DFT results

Ba2CaNbO6 (space group Fm-3m) by DFT (r2SCAN) => atomic volume 15 Å³/atom
K$_3$NaHg$_2$F$_9$ (space group P$\bar{3}$m1) by DFT (r2SCAN) => atomic volume 17 Å³/atom
Rb$_2$Np$_2$S$_5$ (space group Cmce) by r2SCAN+rVV10 => atomic volume 26 Å³/atom
Rb$_4$AgBr$_5$ (space group I4) by r2SCAN+rVV10 => atomic volume 36 Å³/atom
ScMg2 (space group Cmcm) by DFT (r2SCAN) => atomic volume 23 Å³/atom
TlFeCrF$_6$ (space group Cc) by r2SCAN+U => atomic volume 17 Å³/atom
Ca$_{10}$Ge$_6$F (space group I$\bar{4}$2m) by DFT (r2SCAN) => atomic volume 25 Å³/atom
Fe3Rh12Pt (space group P4/mmm) by DFT (r2SCAN) => atomic volume 14 Å³/atom